DFT results

[GLLB-SC] Al2TeS4 (space group No. 12), shear strain of +4.5% between the [010] and [100] directions: average electron effective mass = 0.49 m_e
[r2SCAN] Sc3As2Se (space group No. 194), uniaxial strain ε = +3% along [0001]: mean transverse strain ε_trans = -0.752 %
[PET-OMAD-S+D3(BJ) (machine-learned potential)] AgCuIn2Se2Te2 (space group No. 5): mean atomic volume = 27.4 Å3/atom
[rVV10] manganese dihydride (MnH2) (space group No. 139), under 15 GPa (remark: not the ground state): magnetization M = 0.00 μB per atom
[HSE03] Pt2SSe3, two-dimensional (2D) nanosheet: computed smallest valence-to-conduction band gap at the same k-point = 2.150 eV
[r2SCAN] Cd4SSe2Te (space group R3m) (remark: doubtful): mean atomic volume = 23.5 Å3/atom
[HSE12] HfZr3Mo2Si4 (space group Amm2), -1% biaxial strain in the (001) plane: mean density of states in a window of roughly ±0.2 eV centred on E_F = 0.230 states/eV per atom, strain energy per atom = 3.926 meV per atom, average in-plane stress (tensile positive) = -3.800 GPa
[LDA] carbon dioxide (CO2) (space group No. 167), under 2 GPa: computed band gap E_g = 6.47 eV
[HSE06] Zn2HgTe3 (space group No. 1): computed smallest valence-to-conduction band gap at the same k-point = 0.760 eV
[PBEsol] Au3Mg4 (space group No. 139), biaxially strained by +1.2% in the (110) plane: mean density of states in a window of roughly ±0.2 eV centred on E_F = 0.313 states/eV per atom, strain energy per atom = 2.524 meV per atom, average in-plane stress (tensile positive) = 1.831 GPa
[r2SCAN] Hf11Ru (space group No. 71), -3.6% (010) biaxial strain, out-of-plane dimension fixed (remark: doubtful): strain energy per atom = 46.66 meV per atom
[HSE06] calcium bismuth tantalate (CaBi2Ta2O9) (space group No. 139): optical absorption threshold at 10 per micron = 4.977 eV, reflectance at 589 nm = 15.32 %, n at 589 nm = 2.287, extinction coefficient at 589 nm = 0.000, n at 193 nm = 2.889, extinction coefficient at 193 nm = 1.371